Simulation summary

Compound	Symmetry	System	Theory	Density of states within about 0.2 eV of the Fermi level [states/eV per atom]
tetragonal HfCuSi2	P4/nmm	under biaxial strain of -2.4% in the (001) plane	MGGAC	0.330